Ga1 In1 Se1 Te1 (P3m1, #156), two-dimensional crystal, 3 layers by PBE+D3(BJ) (remark: doubtful) => E_vac − E_VBM 5.32 eV
beta-GaSe, two-dimensional crystal, 1 layer by PBE0@PBE => E_vac − E_VBM 6.66 eV; vs observed: GaSe (phase not stated): ionisation energy = 5.4 eV
(010) Ge2 Sb2 Te5 surface (Cm, #8), 12.2 Å film by HSE06 => E_vac − E_VBM 4.83 eV
Br1 P1 Pt2 (R3m, #160), two-dimensional crystal, 2 layers by PBE+rVV10L (remark: doubtful) => E_vac − E_VBM 5.56 eV
(010) Mg1 O2 Zn1 surface (Pmc21, #26), 5.6 Å film by r2SCAN => E_vac − E_VBM 5.40 eV
(010) Al1 As2 Ga2 Sb1 surface (Imm2, #44), 10.3 Å film by PBEsol => E_vac − E_VBM 4.76 eV
(100) Ge1 Si5 surface (I-4m2, #119), 7.8 Å film, hydrogen-capped by RPBE => E_vac − E_VBM 4.66 eV
(100) Al3 In2 P5 surface (Imm2, #44), 4.0 Å film by PBE => E_vac − E_VBM 5.71 eV
Bi2 Mn1 Te4 (R-3m, #166), two-dimensional crystal, 1 layer by LDA => E_vac − E_VBM 4.79 eV
Mg1 O4 Sn3 (I4mm, #107), two-dimensional crystal, 2 layers by r2SCAN+D3(BJ) (remark: doubtful) => E_vac − E_VBM 5.46 eV
(11-20) Al3 As5 Ga1 In1 surface (R3m, #160), 8.2 Å film by PBE => E_vac − E_VBM 5.18 eV
(110) La1 O1 S1 surface (Cmce, #64), 10.7 Å film by r2SCAN => E_vac − E_VBM 3.82 eV
tetragonal BiOCl (P4/nmm), sheet, 1 layer by PBE+D3(BJ) => E_vac − E_VBM 7.44 eV
(001) rock salt MgO surface, 12.8 Å film by PBE+D4 => E_vac − E_VBM 5.18 eV; vs observed: MgO (Fm-3m): ionisation energy = 6.7 eV (MIES)
(11-20) Cd2 S1 Te1 surface (R3m, #160), 8.9 Å film by rSCAN => E_vac − E_VBM 5.88 eV
GaAl2SbAs2 (P3m1), (11-20) surface, 4.2 Å film by PBE => E_vac − E_VBM 5.34 eV